Computed values

At the r2SCAN level, ZrNbFe2As2 [Pmn21] shows a ρ of 8.557 g/cm^3, an average nearest-neighbor distance ⟨d$_{NN}$⟩ of 2.460 angstrom, a unit-cell parameter a of 3.811 angstrom, a unit-cell edge length b of 6.389 angstrom, a lattice parameter c of 7.103 angstrom and an average distance between As and its 9 nearest neighbours of 2.565 angstrom.
At the r2SCAN+SOC level, the (110) face of Ba$_2$Se$_3$ [No. 109] (12.8 Å film) shows an ionisation energy of 4.81 eV.
According to r2SCAN, the (10$\bar{1}$0) face of Au (11.1 Å film) (remark: doubtful) has a work function Φ of 5.10 eV. As measured, Au (Fm-3m) has a work function of 5.1 eV (approximate).
At the PBEsol level, the (11$\bar{2}$0) face of anti-CdCl2-type Cs$_2$O (8.3 Å film) shows an electron affinity (EA) of 1.29 eV. In experiments on Cs2O (R-3m), the electron affinity is 0.6 eV.
According to PET-OMAD-S (machine-learned potential), BaMg6Ag3Au [P-6m2] has a Debye temperature (elastic) of 234.8 K.
At the optB86b-vdW level, the (010) face of SrSiO$_3$ [No. 33] (16.9 Å film) shows an ionisation energy of 5.62 eV.
At the LDA level, a neutral Cd-on-Zn antisite (site 1 of 3) in Cd2HgZn3S6 [Pm] (24-atom cell, from the pure elements) (remark: doubtful: it includes the strain energy of another functional's geometry) shows a formation energy E$_f$ of 0.19 eV.
At the mBEEF level, the (001) face of VPtB [No. 63] (7.3 Å film) shows a density of states within about 0.2 eV of the Fermi energy of 0.713 states/eV per atom.